| formula | symmetry | theory | remark | formation enthalpy [eV/atom] |
|---|---|---|---|---|
| Fe₉Ge | C2/m, #12 | DFT-r2SCAN | doubtful: it includes the strain energy of another functional's geometry | -0.04 |